First-principles data

[PBEsol] TiSi2 (Strukturbericht C54), (011) twin boundary, Ta on Si site, 1 solute atom per 1.13 nm², axes chosen with a < b < c (remark: not checked against measurements): energy of the solute at its most stable segregation site minus that on a substitutional site in bulk TiSi2 = -0.12 eV